First-principles data

[DD-RSH-CAM] wurtzite gallium nitride [No. 186], Cu_i (remark: not converged with the cell's size; a lower state may be missing; this method missed its lab check on levels): 300 K emission peak width (FWHM) for capture of a CBM electron by the +2 charge state = 0.57 eV